When a neutral molybdenum-on-silver antisite defect in a sheet of Ag2MoBr6 (periodic cell with 36 atoms) is calculated with LDA, the density of states N(E) averaged over approximately E_F ± 0.4 eV is 0.429 states/eV per atom, the spin polarisation of the electronic states near the Fermi level is 90.26 %, the net spin magnetic moment per cell is 13 μB and the maximum spin magnetic moment on a single atom is 2.544 μB.
When arsenic on the silicon site (5-fold site) in La2ScPd4Si3 (space group C222) (substituted fraction x = 1/9) is calculated with HSEsol, the density of states N(E) averaged over approximately E_F ± 0.4 eV is 0.460 states/eV per atom.
When sulfur on the selenium site (site 1 of 4) in Ti2NbMoSe8 (space group P1) (substituted fraction x = 1/32) is calculated with HSE06+D3(BJ), the density of states N(E) averaged over approximately E_F ± 0.4 eV is 0.235 states/eV per atom.
When Ni2Ge (space group P63/mmc) is calculated with WC, the density of states N(E) averaged over approximately E_F ± 0.4 eV is 0.570 states/eV per atom.
When Lu2SiGeO7 (space group Cm) is calculated with r2SCAN-L, the cell volume per atom is 13 A^3/atom.
We ran r2SCAN on SrLaAgS2Te (space group Cmcm) and found that its unit-cell edge length a is 4.217 Å, its lattice constant b is 14.43 Å and its length of lattice vector c is 11.62 Å.
We ran HSE06 on a sheet of MnAsSe4 and found that its electron work function is 5.6 eV.
When a neutral Cu interstitial in Ca4Cu3Zn (space group Pmm2) (32-atom cell) is calculated with PBEsol, the density of states N(E) averaged over approximately E_F ± 0.4 eV is 0.587 states/eV per atom.
When scandium on the tin site in ilmenite CdSnO3 (substituted fraction x = 1/8) is calculated with PET-OMat-S (machine-learned potential), the ΔE_sub is -3.3 eV.
When a slab model of the (100) surface of Pt2AgZn2 (roughly 7 angstroms thick, using the ordered phase's crystallographic axes, outermost platinum atoms replaced by palladium) is calculated with PBEsol, the density of states N(E) averaged over approximately E_F ± 0.2 eV is 0.335 states/eV per atom.
We ran HSE06 on antimony on the tellurium site (5-fold site) in FeCr2Te4 (space group C2/m) (substituted fraction x = 1/16) (remark: doubtful: it includes the strain energy of another functional's geometry) and found that its ΔE_sub is 1.0 eV.
When indium on the cadmium site in DyNi4Cd (space group F-43m) (substituted fraction x = 1/4) is calculated with HSE03 (remark: not the ground state), the density of states N(E) averaged over approximately E_F ± 0.4 eV is 0.753 states/eV per atom, the spin polarisation of the electronic states near the Fermi level is -54.82 %, the net spin magnetic moment per cell is 24.94 μB and the maximum spin magnetic moment on a single atom is 4.773 μB.
When the (100) surface of NbNiGe (space group Pnma) (d_slab = 9.4 Å) is calculated with PET-MAD-S 1.6 (machine-learned potential), the surface energy γ is 2.7 J m⁻².
We ran r2SCAN on the (101) surface of Hf5Te4 (space group I4/m) (d_slab = 14.1 Å) and found that its ⟨d_NN⟩ is 2.864 Å, its vertical distance between the film's topmost and bottommost nuclei is 12.97 Å and its shortest nearest-neighbor distance is 2.765 Å.
We ran r2SCAN on the (101) surface of Rh4CuAl5 (space group P4/mmm) (d_slab = 11.6 Å) and found that its electron work function is 3.9 eV.
We ran rMS-RPBEl on titanium on the zirconium site (site 2 of 3) in Zr3Al2 (space group P42/mnm) (substituted fraction x = 1/24) (remark: doubtful: it includes the strain energy of another functional's geometry) and found that its ΔE_sub is 0.4 eV.
We ran r2SCAN on gallium on the zinc site in Mg4NiZn (space group Fmmm) (substituted fraction x = 1/4) and found that its unit-cell edge length a is 9.041 Å, its lattice constant b is 9.062 Å, its length of lattice vector c is 10.82 Å, its doped-site bond distance d_avg, averaged over the 10 nearest neighbours is 2.787 Å and its volume change per atom is 0.289 %.
When VMoO5 (space group Cm) is calculated with r2SCAN, the formation enthalpy is -2.3 eV per atom.
We ran HSE06 on carbon on the oxygen site (4-fold site) in high-pressure clinoenstatite (MgSiO3) (substituted fraction x = 1/24) and found that its unit-cell edge length a is 9.580 Å, its lattice constant b is 8.876 Å, its length of lattice vector c is 5.012 Å, its average distance from the dopant site to its nearest neighbor is 1.787 Å and its volume change per atom is 1.951 %.
We ran r2SCAN on Cu2HgSiSSe3 (space group Cm) and found that its m_e* is 0.09 m0.
When Ti3VC2N2 (space group Cm) is calculated with PBEsol, the formation enthalpy is -1.3 eV per atom.
We ran PBEsol on a neutral Kr interstitial in RbLiTeCl6 (space group P312) (27-atom cell, from the pure elements) and found that its defect formation enthalpy ΔH_f is 0.4 eV.
When bromine on the oxygen site (site 3 of 3) in beta-Li3PO4 (substituted fraction x = 1/16) is calculated with HSE06, the ΔE_sub is 6.7 eV.
When the (101) surface of VSn2 (space group I4/mcm) (d_slab = 6.2 Å) is calculated with HSE06, the density of states N(E) averaged over approximately E_F ± 0.2 eV is 0.094 states/eV per atom, the spin polarisation of the electronic states near the Fermi level is 16.76 % and the maximum spin magnetic moment on a single atom is 2.018 μB.
When the (100) surface of YCuS2 (space group Pnma) (d_slab = 19.9 Å) is calculated with r2SCAN, the surface energy γ is 0.6 J m⁻².
We ran r2SCAN+SOC on copper on the tin site in D019 Ti3Sn (substituted fraction x = 1/6) and found that its density of states N(E) averaged over approximately E_F ± 0.4 eV is 1.065 states/eV per atom.
When the (11-20) surface of Rb2NaRhCl6 (space group P-3m1) (d_slab = 10.4 Å) is calculated with MS2, the ionization energy is 6.1 eV.
When nickel on the cobalt site (12-fold site) in Ti4Co7Ge3Si3 (space group R3m) (substituted fraction x = 1/14) is calculated with r2SCAN, the unit-cell edge length a is 10.62 Å, the length of lattice vector c is 6.521 Å, the doped-site bond distance d_avg, averaged over the 12 nearest neighbours is 2.560 Å and the volume change per atom is 0.199 %.
When a neutral magnesium vacancy defect (6-fold site) in Mg2Pd (space group I41/amd) (periodic cell with 48 atoms) is calculated with optB88-vdW, the density of states N(E) averaged over approximately E_F ± 0.4 eV is 0.377 states/eV per atom.
We ran PBEsol on Ga substituting for In (site 1 of 3) in In2S3 (space group I41/amd) (1 in 16) and found that its ΔE_sub is 0.1 eV.
We ran r2SCAN on BaSr3RhAu (space group Pmm2) and found that its formation enthalpy is -0.4 eV per atom.
We ran DSH on a neutral magnesium vacancy defect (site 1 of 3) in Mg5VO6 (space group C2/m) (periodic cell with 36 atoms) and found that its calculated E_gap (HOMO-LUMO) is 0.717 eV, its net spin magnetic moment per cell is 7 μB and its maximum spin magnetic moment on a single atom is 2.070 μB.